r2SCAN meta-GGA predicts that ZnSn$_2$As$_3$(13$\bar{1}$) [Cc, No. 9] has a surface energy of 0.26 J/m².
HSE06+D3 predicts that WMo7F48 [Im-3m] has a calculated band gap of 6.28 eV.
r2SCAN+rVV10 predicts that Mg$_2$GaPN$_4$ [Pc, No. 7] has a shear modulus of 97 GPa and a Young's modulus of 245 GPa.
r2SCAN+rVV10 gives Ga$_4$Bi$_3$As(211) [P$\bar{4}$3m, No. 215] a surface energy of 0.67 J/m².
the study of doping limits (r2SCAN, against HSE06's band edges) predicts that Cu2ZnSiTe2S2 [C2] has a n-type doping limit below the conduction-band bottom of 1.11 eV and a p-type doping limit above the valence-band top of 0.11 eV.
r2SCANh predicts that Cs$_6$Mn$_3$Cl$_{14}$ [P3, No. 143] (remark: the magnetic order is undecided) has a net magnetic moment of 0.57 μB per atom.
r2SCAN+rVV10 predicts that CaC$_4$N$_6$ [Pnnm, No. 58] has a density of 1.52 g/cm³ and a cohesive energy of 5.72 eV/atom.
r2SCAN meta-GGA predicts that BaMg$_2$P$_2$ [P$\bar{3}$m1, No. 164] has a bulk modulus of 55 GPa.
HSE06 hybrid DFT gives Ca$_2$GaSbO$_6$ [P2$_1$/c, No. 14] a calculated band gap of 4.28 eV.
r2SCAN+rVV10 gives the (001) surface of Pd4Se [P-421c] a surface energy of 1.52 J/m².
r2SCAN meta-GGA predicts that Zn at infinite dilution in Ti$_4$N$_5$ [I4/m, No. 87] has a heat of solution of Zn of 0.84 eV, a heat of solution of Zn at saturation of 1.12 eV and a change of volume by one atom of Zn of 3.4 Å³.
r2SCAN, against HSE06's band edges predicts that Mn on Ga's site in beta-Ga2O3 [C2/m] has a defect's donor level, below the conduction-band bottom of 1.49 eV, a defect's acceptor level, above the valence-band top of 3.68 eV and a defect's deepest level, from the nearer band edge of 1.49 eV.
r2SCAN meta-GGA gives stannite Cu$_2$CdSnTe$_4$(110) (remark: may be polar) a surface energy of 0.38 J/m².
r2SCAN meta-GGA gives Fe$_2$Co$_3$Ge [P$\bar{3}$m1, No. 164] a mean energy of a set of vacancies of 1.14 eV.
HSE06 hybrid DFT gives gadolinium gallium garnet (Gd$_3$Ga$_5$O$_{12}$) (remark: the magnetic order is undecided) a net magnetic moment of 0.00 μB per atom.
r2SCAN meta-GGA predicts that Ca16RuSi7O32 [P1] has a density of 3.47 g/cm³, an energy above competing phases of 43 meV/atom and a cohesive energy of 6.08 eV/atom.
r2SCAN meta-GGA predicts that Hf$_3$Zr$_2$N$_4$ [C2/m, No. 12] has a density of 10.90 g/cm³, an energy above competing phases of 44 meV/atom, a cohesive energy of 7.24 eV/atom and a states at Fermi level of 0.33 per eV per atom.
r2SCAN, from the elastic constants gives CaSc$_{16}$Al$_{47}$ [I4/mmm, No. 139] a longitudinal sound speed of a polycrystal of 7.89 km/s, a shear sound speed of a polycrystal of 4.94 km/s and a Debye temperature from the elastic constants of 625 K.
r2SCAN+rVV10 predicts that VSe2Br2 [P-1] has a volume of 27.6 Å³ per atom.
r2SCAN+rVV10 predicts that YCu$_2$Ga$_3$ [C2/m, No. 12] has a volume of 16.4 Å³ per atom.
r2SCAN+rVV10 predicts that SrZrP$_2$ [R$\bar{3}$m, No. 166] has a volume of 22.9 Å³ per atom.
r2SCAN meta-GGA gives LaPd$_2$In(10$\bar{1}$6) [P6$_3$/mmc, No. 194] a surface energy of 1.07 J/m².
r2SCAN meta-GGA predicts that Tl$_2$HgSiTe$_4$ [I$\bar{4}$2m, No. 121] has a shear modulus of 11 GPa and a Young's modulus of 28 GPa.
PBE0 gives Zn$_7$Hf$_8$SbF$_{48}$ [P$\bar{1}$, No. 2] a volume of 16.2 Å³ per atom.